Simulation summary

Within RPBE, the (110) face of diamond-cubic germanium (space group Fd3̄m, #227) (d_slab = 6.0 Å, hydrogen termination) is found to have a γ (relative to bulk and molecular H₂) of 0.350 J/m2.